Task: estimate the revTPSS result for WSO2 in P4/mmm, #123 (remark: doubtful: it includes the strain energy of another functional's geometry).
Answer: energy of mixing from WO3 and WS3 in the Pm-3m structure 12.74 meV/atom